First-principles data

| crystal | symmetry | system | functional | remark | formation energy relative to the most stable H site in the extreme Cu-rich limit, where a native defect has zero formation energy [eV] | formation energy relative to the most stable H site in the extreme Al-rich limit, where a native defect has zero formation energy [eV] | formation energy relative to the most stable H site, at the midpoint of the chemical potential range [eV] |
|---|---|---|---|---|---|---|---|
| intermetallic CuAl | C2/m, #12 | H at a vacancy of Cu near Cu on Al's site, replacing one 4i Al atom whose nearest neighbor is Cu at 2.43 Å, cell with β = 125° | RPBE | not checked against measurements | 0.39 | 1.00 | 0.60 |